Calculated properties

Compound; Case; Method; Remark; Result
amorphous indium zinc oxide with an atomic In:Zn ratio of 1:3; "Zn atom (neighbours O at 1.88, 1.90 and 2.39 Å; H at 1.75 Å; nearest metal Zn at 2.70 Å; 1.75 Å from the defect) at an O vacancy holding one H (charge +1; as H on metal; the missing O was bonded to 2 In and 2 Zn; nearest metals In at 2.1 Å, Zn at 2.2 Å, In at 2.5 Å, Zn at 2.7 Å and Zn at 2.7 Å)"; HSE06 on r2SCAN geometries; "such values missed their lab check; a learned potential made the glass; the sign means little, as η is near 1"; "quadrupole coupling C_Q of ⁶⁷Zn -40.7 MHz; field-gradient asymmetry η 0.89"
amorphous In-Ga-Zn oxide (In:Ga:Zn = 2:2:1); Zn atom (bonded to 4 O at 1.87 to 2.35 Å), defect-free, quenched sample 2; DFT (r2SCAN); "such values missed their lab check; a learned potential made the glass; the sign means little, as η is near 1"; "quadrupole coupling C_Q of ⁶⁷Zn 33.3 MHz; field-gradient asymmetry η 0.94"
amorphous InGaZnO4 of low density (5.24 g/cm³); Zn atom (bonded to 4 O at 1.94 to 2.04 Å), defect-free, quenched sample 2; r2SCAN with semicore states; "such values missed their lab check; a learned potential made the glass; the sign means little, as η is near 1"; quadrupole coupling C_Q of ⁶⁷Zn -13.1 MHz
amorphous In-Ga-Zn-O (In:Ga:Zn = 4:2:3); Zn atom (bonded to 4 O at 1.86 to 2.13 Å), defect-free, quenched sample 3; LAK on r2SCAN geometries; "such values missed their lab check; a learned potential made the glass"; quadrupole coupling C_Q of ⁶⁷Zn 26.7 MHz
amorphous indium zinc oxide with an atomic In:Zn ratio of 2:1; "Zn atom (bonded to 5 O; 3.60 Å from the defect) at interstitial H (charge -1; as a hydroxyl; nearest metals Zn at 2.2 Å, In at 2.6 Å, Zn at 2.9 Å, In at 3.1 Å and In at 3.1 Å)"; LAK on r2SCAN geometries; "such values missed their lab check; a learned potential made the glass; the structure isn't a minimum in HSE06; it may ionize in a larger cell; metals trap two of the electrons, and in HSE06 such forms are almost never as stable as charge +1; includes a lasting rearrangement of the glass"; quadrupole coupling C_Q of ⁶⁷Zn 12.8 MHz
amorphous In-Ga-Zn-O (In:Ga:Zn = 1:1:4); "Zn atom (bonded to 4 O; 3.80 Å from the defect) at an O vacancy holding two H (charge 0; as two H on metals; the missing O was bonded to 2 Ga and 1 Zn; nearest metals Zn at 1.9 Å, Ga at 1.9 Å, Ga at 2.1 Å, Ga at 3.0 Å and Ga at 3.1 Å)"; DFT (r2SCAN); "such values missed their lab check; a learned potential made the glass; includes a lasting rearrangement of the glass"; "quadrupole coupling C_Q of ⁶⁷Zn 15.2 MHz; field-gradient asymmetry η 0.89"
amorphous In-Ga-Zn oxide (In:Ga:Zn = 1:1:2); Zn atom (bonded to 5 O at 1.98 to 2.31 Å), defect-free, quenched sample 3; r2SCAN with semicore states; "such values missed their lab check; a learned potential made the glass"; quadrupole coupling C_Q of ⁶⁷Zn -14.4 MHz
amorphous In-Ga-Zn-O (In:Ga:Zn = 4:1:1); Zn atom (bonded to 4 O at 1.91 to 2.13 Å), defect-free, quenched sample 4; LAK on r2SCAN geometries; "such values missed their lab check; a learned potential made the glass"; quadrupole coupling C_Q of ⁶⁷Zn -27.3 MHz
amorphous In-Ga-Zn-O (In:Ga:Zn = 2:1:3); "Zn atom (bonded to 5 O; 3.57 Å from the defect) at an O vacancy holding one H (charge -1; as H on metal; the missing O was bonded to 2 In and 2 Zn; nearest metals Zn at 1.9 Å, In at 1.9 Å, Zn at 2.3 Å, In at 2.6 Å and Zn at 3.7 Å)"; HSE06 on r2SCAN geometries; "such values missed their lab check; a learned potential made the glass; it may ionize in a larger cell; metals trap two of the electrons, and in HSE06 such forms are almost never as stable as charge +1"; quadrupole coupling C_Q of ⁶⁷Zn 15.0 MHz
amorphous In-Zn oxide (In:Zn = 1:2); "Zn atom (neighbours O at 1.92, 1.97 and 2.00 Å; H at 1.75 Å; nearest metal In at 2.78 Å; 1.75 Å from the defect) at an O vacancy holding one H (charge +1; as H on metal; the missing O was bonded to 2 In and 2 Zn; nearest metals Zn at 2.0 Å, Zn at 2.1 Å, In at 2.1 Å, In at 2.4 Å and Zn at 3.4 Å)"; LAK on r2SCAN geometries; "such values missed their lab check; a learned potential made the glass"; "quadrupole coupling C_Q of ⁶⁷Zn 26.3 MHz; field-gradient asymmetry η 0.72"
amorphous In-Ga-Zn oxide (In:Ga:Zn = 1:2:1); "Zn atom (neighbours O at 1.91, 1.94, 1.96 and 2.15 Å; nearest metal Ga at 2.90 Å; 3.14 Å from the defect) at an O vacancy (charge +2; the missing O was bonded to 3 Ga; nearest metals Ga at 2.0 Å, Ga at 2.1 Å, Ga at 2.2 Å, Zn at 2.7 Å and Zn at 3.1 Å)"; HSE06 on r2SCAN geometries; "such values missed their lab check; a learned potential made the glass"; "quadrupole coupling C_Q of ⁶⁷Zn 27.8 MHz; field-gradient asymmetry η 0.61"
amorphous gallium zinc oxide with an atomic Ga:Zn ratio of 1:5; "Zn atom (with a share of the trapped electrons; neighbours O at 1.88 and 2.07 Å; nearest metal Zn at 2.54 Å; 4.51 Å from the defect) at interstitial H (charge -1; as a hydroxyl; nearest metals Zn at 2.4 Å, Zn at 2.4 Å, Zn at 2.6 Å, Zn at 2.6 Å and Zn at 3.3 Å)"; DFT (r2SCAN); "such values missed their lab check; a learned potential made the glass; it may ionize in a larger cell; metals trap two of the electrons, and in HSE06 such forms are almost never as stable as charge +1; includes a lasting rearrangement of the glass; the sign means little, as η is near 1"; "quadrupole coupling C_Q of ⁶⁷Zn 39.0 MHz; field-gradient asymmetry η 0.86"
amorphous In-Ga-Zn oxide (In:Ga:Zn = 5:1:3); "Zn atom (bonded to 4 O; 3.93 Å from the defect) at interstitial H (charge -1; as H on metal; nearest metals Zn at 1.7 Å, In at 1.7 Å, Zn at 2.5 Å, In at 3.1 Å and In at 3.3 Å)"; HSE06 on r2SCAN geometries; "such values missed their lab check; a learned potential made the glass; usually not the lowest form at this charge"; quadrupole coupling C_Q of ⁶⁷Zn -25.4 MHz
amorphous indium zinc oxide with an atomic In:Zn ratio of 1:5; "Zn atom (bonded to 4 O; 3.29 Å from the defect) at interstitial H (charge -1; as a hydroxyl; nearest metals Zn at 2.4 Å, Zn at 2.5 Å, Zn at 2.5 Å, Zn at 2.6 Å and Zn at 2.7 Å)"; HSE06 on r2SCAN geometries; "such values missed their lab check; a learned potential made the glass; metals trap two of the electrons, and in HSE06 such forms are almost never as stable as charge +1; includes a lasting rearrangement of the glass"; quadrupole coupling C_Q of ⁶⁷Zn 13.5 MHz
amorphous gallium zinc oxide with an atomic Ga:Zn ratio of 1:1; Zn atom (bonded to 4 O at 1.92 to 2.02 Å), defect-free, quenched sample 1; DFT (r2SCAN); "such values missed their lab check; a learned potential made the glass"; "quadrupole coupling C_Q of ⁶⁷Zn 11.0 MHz; field-gradient asymmetry η 0.36"
amorphous In-Ga-Zn-O (In:Ga:Zn = 1:3:6); "Zn atom (bonded to 4 O; 3.85 Å from the defect) at an O vacancy holding two H (charge 0; as two H on metals; the missing O was bonded to 1 In, 1 Ga and 1 Zn; nearest metals Ga at 2.2 Å, Zn at 2.2 Å, In at 2.3 Å, Zn at 3.3 Å and Zn at 3.5 Å)"; LAK on r2SCAN geometries; "such values missed their lab check; a learned potential made the glass"; quadrupole coupling C_Q of ⁶⁷Zn 24.3 MHz
amorphous gallium zinc oxide with an atomic Ga:Zn ratio of 1:2; "Zn atom (bonded to 4 O; 1.61 Å from the defect) at an O vacancy (charge +2; the missing O was bonded to 2 Ga and 2 Zn; nearest metals Zn at 1.6 Å, Zn at 2.1 Å, Ga at 2.4 Å, Ga at 2.9 Å and Zn at 3.1 Å)"; HSE06 on r2SCAN geometries; "such values missed their lab check; a learned potential made the glass; includes a lasting rearrangement of the glass"; quadrupole coupling C_Q of ⁶⁷Zn -15.0 MHz
amorphous In-Ga-Zn-O (In:Ga:Zn = 2:1:1); "Zn atom (bonded to 4 O; 2.76 Å from the defect) at an O vacancy (charge +2; the missing O was bonded to 1 In, 1 Ga and 2 Zn; nearest metals Zn at 1.9 Å, In at 2.4 Å, Zn at 2.8 Å, Ga at 2.8 Å and Ga at 3.6 Å)"; DFT (r2SCAN); "such values missed their lab check; a learned potential made the glass; includes a lasting rearrangement of the glass"; "quadrupole coupling C_Q of ⁶⁷Zn 26.5 MHz; field-gradient asymmetry η 0.66"
amorphous In-Ga-Zn-O (In:Ga:Zn = 2:1:2); "Zn atom (bonded to 4 O and 1 H; to 4 O without the defect; 1.74 Å from the defect) at interstitial H (charge -1; as H on metal; nearest metals Zn at 1.7 Å, Zn at 1.7 Å, In at 2.7 Å, In at 3.2 Å and Zn at 3.4 Å)"; DFT (r2SCAN); "such values missed their lab check; a learned potential made the glass; usually not the lowest form at this charge"; "quadrupole coupling C_Q of ⁶⁷Zn 17.1 MHz; field-gradient asymmetry η 0.66"
amorphous indium zinc oxide with an atomic In:Zn ratio of 1:1; "Zn atom (bonded to 5 O; 3.23 Å from the defect) at interstitial H (charge -1; as H on metal; nearest metals Zn at 1.8 Å, In at 1.9 Å, Zn at 2.0 Å, Zn at 3.0 Å and In at 3.1 Å)"; LAK on r2SCAN geometries; "such values missed their lab check; a learned potential made the glass; it may ionize in a larger cell; usually not the lowest form at this charge"; quadrupole coupling C_Q of ⁶⁷Zn 11.6 MHz